First-principles data

IrLaGeSi (Cmcm, no. 63) was studied in r²SCAN, where its volume-normalised absorption cross-section of a small spherical particle in water over 400–700 nm equals 18 μm²/μm³ and its volume-normalised absorption cross-section of a small spherical particle in water over 700–1350 nm equals 8.0 μm²/μm³.
Within r²SCAN, Sn$_{2}$NiBa (Cmmm, no. 65) is found to have a volume-normalised absorption cross-section of a small spherical particle in water over 400–700 nm of 21 μm²/μm³ and a volume-normalised absorption cross-section of a small spherical particle in water over 700–1350 nm of 7.9 μm²/μm³.
Within r²SCAN, Ga$_{2}$PdBa$_{2}$ (C2/m, no. 12) is found to have a volume-normalised absorption cross-section of a small spherical particle in water over 400–700 nm of 26 μm²/μm³ and a volume-normalised absorption cross-section of a small spherical particle in water over 700–1350 nm of 6.5 μm²/μm³.
Within r²SCAN, Ho3Cu4Si4 (Immm) is found to have a volume-normalised absorption cross-section of a small spherical particle in water over 400–700 nm of 12 μm²/μm³ and a volume-normalised absorption cross-section of a small spherical particle in water over 700–1350 nm of 5.0 μm²/μm³.
Within r²SCAN, Zn$_{8}$Cu$_{4}$Ca (I4/mmm, no. 139) is found to have a volume-normalised absorption cross-section of a small spherical particle in water over 400–700 nm of 18 μm²/μm³ and a volume-normalised absorption cross-section of a small spherical particle in water over 700–1350 nm of 2.2 μm²/μm³.
Within r²SCAN, AgCuZr (P$\bar{6}$m2, no. 187) is found to have a volume-normalised absorption cross-section of a small spherical particle in water over 400–700 nm of 15 μm²/μm³ and a volume-normalised absorption cross-section of a small spherical particle in water over 700–1350 nm of 4.5 μm²/μm³.
Mn$_{3}$Sc$_{2}$Si (P6$_{3}$/mmc, no. 194) was studied in r²SCAN, where its volume-normalised absorption cross-section of a small spherical particle in water over 400–700 nm equals 17 μm²/μm³ and its volume-normalised absorption cross-section of a small spherical particle in water over 700–1350 nm equals 5.1 μm²/μm³.
Within r²SCAN, InZn$_{3}$Pd$_{4}$La$_{2}$ (P$\bar{4}$m2, no. 115) is found to have a volume-normalised absorption cross-section of a small spherical particle in water over 400–700 nm of 25 μm²/μm³ and a volume-normalised absorption cross-section of a small spherical particle in water over 700–1350 nm of 4.8 μm²/μm³.
Within r²SCAN, Ag$_{2}$ScSi$_{2}$ (I4/mmm, no. 139) is found to have a volume-normalised absorption cross-section of a small spherical particle in water over 400–700 nm of 16 μm²/μm³ and a volume-normalised absorption cross-section of a small spherical particle in water over 700–1350 nm of 6.4 μm²/μm³.
Within r²SCAN, Al$_{4}$LaBa (F$\bar{4}$3m, no. 216) is found to have a volume-normalised absorption cross-section of a small spherical particle in water over 400–700 nm of 15 μm²/μm³ and a volume-normalised absorption cross-section of a small spherical particle in water over 700–1350 nm of 4.2 μm²/μm³.
Within r²SCAN, GaAu$_{2}$Sr$_{2}$ (C2/m, no. 12) is found to have a volume-normalised absorption cross-section of a small spherical particle in water over 400–700 nm of 27 μm²/μm³ and a volume-normalised absorption cross-section of a small spherical particle in water over 700–1350 nm of 6.8 μm²/μm³.
TaCoGa (P-6m2) was studied in r²SCAN, where its volume-normalised absorption cross-section of a small spherical particle in water over 400–700 nm equals 10 μm²/μm³ and its volume-normalised absorption cross-section of a small spherical particle in water over 700–1350 nm equals 4.7 μm²/μm³.
Ag$_{5}$Pt (Cm, no. 8) was studied in r²SCAN, where its volume-normalised absorption cross-section of a small spherical particle in water over 400–700 nm equals 26 μm²/μm³ and its volume-normalised absorption cross-section of a small spherical particle in water over 700–1350 nm equals 4.4 μm²/μm³.
Within r²SCAN, ZrMg$_{2}$Sc$_{3}$ (P4/mmm, no. 123) is found to have a volume-normalised absorption cross-section of a small spherical particle in water over 400–700 nm of 20 μm²/μm³ and a volume-normalised absorption cross-section of a small spherical particle in water over 700–1350 nm of 5.9 μm²/μm³.
Within r²SCAN, TiFe6Ga (P4/mmm) is found to have a volume-normalised absorption cross-section of a small spherical particle in water over 400–700 nm of 13 μm²/μm³ and a volume-normalised absorption cross-section of a small spherical particle in water over 700–1350 nm of 4.0 μm²/μm³.
MgLa$_{2}$Si$_{2}$ (P4/mbm, no. 127) was studied in r²SCAN, where its volume-normalised absorption cross-section of a small spherical particle in water over 400–700 nm equals 13 μm²/μm³ and its volume-normalised absorption cross-section of a small spherical particle in water over 700–1350 nm equals 3.6 μm²/μm³.